First-principles data

gaseous C2H5, name: ethyl radical by CCSD(T)//ωB97X-D3(BJ) → first adiabatic ionization energy 8.09 eV
gaseous FeCp(NH2), name: amido(cyclopentadienyl)iron by B2GP-PLYP-D3(BJ)//ωB97X-D3(BJ) (remark: not checked against measurements; spin-contaminated; a structure keeps a stray imaginary mode) → first adiabatic ionization energy 7.60 eV
gaseous LaHCl, name: chlorohydridolanthanum by ωB97M-V//ωB97X-D3(BJ) (remark: not checked against measurements) → first adiabatic ionization energy 5.71 eV
gaseous [AlBr3]2, name: aluminium tribromide dimer by r²SCAN-D4//ωB97X-D3(BJ) → first adiabatic ionization energy 9.42 eV
gaseous GeFBr3, name: tribromofluorogermane by B2GP-PLYP-D3(BJ)//ωB97X-D3(BJ) (remark: not checked against measurements) → first adiabatic ionization energy 10.62 eV, vertical electron affinity 0.96 eV, adiabatic EA 2.14 eV, vertical electron detachment energy of the anion 3.37 eV
gaseous Ir(CO)(PMe3), name: carbonyl(trimethylphosphine)iridium by ωB97M-V//ωB97X-D3(BJ) (remark: not checked against measurements; includes a large, rough spin-orbit shift) → first adiabatic ionization energy 6.81 eV, vertical electron affinity 0.12 eV, adiabatic EA 0.58 eV
gaseous Ta(NH2)2, name: diamidotantalum by r²SCAN-D4//ωB97X-D3(BJ) (remark: not checked against measurements; a ground state's spin is unsure) → first adiabatic ionization energy 6.21 eV
gaseous C7H4F3 (SMILES FC(F)(F)c1cc[c]cc1) by ωB97M-V//ωB97X-D3(BJ) (remark: not checked against measurements) → first adiabatic ionization energy 8.53 eV
gaseous [CuI]2, name: copper monoiodide dimer by PBE0-D3(BJ)//ωB97X-D3(BJ) (remark: not checked against measurements) → first adiabatic ionization energy 8.47 eV, adiabatic electron affinity (rearranged anion) 1.42 eV
gaseous Co(CO)(NO), name: carbonyl(nitrosyl)cobalt by CCSD(T)//ωB97X-D3(BJ) (remark: not checked against measurements) → first adiabatic ionization energy 7.46 eV, vertical electron affinity 1.07 eV, adiabatic EA 1.54 eV
gaseous PtCl4, name: platinum tetrachloride by PBE0-D3(BJ)//ωB97X-D3(BJ) (remark: not checked against measurements; a ground state's spin is unsure) → adiabatic ionization energy (rearranged cation) 10.54 eV
gaseous AsHBr2, name: dibromoarsine by CCSD(T)//ωB97X-D3(BJ) (remark: not checked against measurements) → first adiabatic ionization energy 9.67 eV, vertical electron affinity 0.32 eV, adiabatic EA 1.90 eV, vertical electron detachment energy of the anion 3.80 eV
gaseous Ga(C5Me5), name: (pentamethylcyclopentadienyl)gallium by B2GP-PLYP-D3(BJ)//ωB97X-D3(BJ) (remark: not checked against measurements; a structure keeps a stray imaginary mode) → first adiabatic ionization energy 7.17 eV
gaseous Pd(OAc), name: (acetato)palladium by ωB97M-V//ωB97X-D3(BJ) (remark: not checked against measurements) → first adiabatic ionization energy 8.62 eV, adiabatic electron affinity (rearranged anion) 1.35 eV, E(neutral) − E(anion) at the rearranged anion geometry 2.33 eV
gaseous C9H12 (SMILES CC1=C(C)C(C)=C(C)[C]1) by ωB97M-V//ωB97X-D3(BJ) (remark: not checked against measurements; a ground state's spin is unsure) → first adiabatic ionization energy 7.18 eV
gaseous CH2=CF, name: 1-fluorovinyl radical by r²SCAN-D4//ωB97X-D3(BJ) → first adiabatic ionization energy 8.87 eV